When HfTiO4 [P21212] (compare: mixture) is calculated with RPBE, the band gap in RPBE is 2.56 eV. When HfTiO4 (orthorhombic, Pbcn) is measured, the optical gap is 3.42 eV (nanostructure, nanocrystalline sputtered film, allowed indirect transition, optical transmission).